First-principles data

formula & symmetry & functional & resistivity ρ at 300 K [uOhm cm] \\
\hline
Ni2Ga2Ge & P-3m1 & r²SCAN & 13 \\